{"compound": "Sn-doped InAlP2 (P-4m2, 6.25% of Al sites substituted, 6.8×10²⁰ cm⁻³)", "system": "ordered-alloy model without spin-orbit coupling, periodic arrangement of neutral dopant atoms, undoped bulk r2SCAN cell dimensions", "method": "HSE06 on r²SCAN geometries", "remark": "not checked against measurements", "calculated mean energy of the majority-spin Sn s level in the gap relative to the VBM [eV]": 1.95, "calculated onset of the majority-spin Sn s-derived gap state above the VBM [eV]": 1.86, "calculated upper edge of the majority-spin Sn s in-gap level relative to the VBM [eV]": 2.07, "occupation of the in-gap Sn s level in the majority-spin channel [%]": 100, "majority-spin Sn s gap-level weight on Sn [%]": 31}